{"compound": "HgZnCd4Te6", "space_group": "P1, no. 1", "method": "B3LYP", "computed band gap [eV]": 1.5}
{"compound": "CH2ClI", "space_group": "Pna2_1, no. 33", "method": "rVV10", "computed band gap [eV]": 3.1}
{"compound": "CdMnPbF6", "space_group": "P312, no. 149", "system": "same cell size and shape as PbMnZnF6", "method": "PBEsol", "remark": "doubtful", "computed band gap [eV]": 1.2}
{"compound": "VMo3WC5", "space_group": "Amm2, no. 38", "method": "MS-PBEl", "computed band gap [eV]": 0.0}
{"compound": "Mg2MnN3", "space_group": "P-1", "system": "-2% uniaxial strain along [001]", "method": "SOGGA11", "remark": "doubtful: the gap is so narrow that the bands may be crossed or inverted", "computed band gap [eV]": 0.1}
{"compound": "InSc4SeS2", "space_group": "P2/m, no. 10", "method": "HSE12s", "computed band gap [eV]": 0.0}
{"compound": "C10H24N2NiO6", "space_group": "C2, no. 5", "method": "HSE06", "computed band gap [eV]": 5.6}
{"compound": "CrCu2Br6", "space_group": "R3, no. 146", "method": "PBEsol+DMFT", "computed band gap [eV]": 0.0}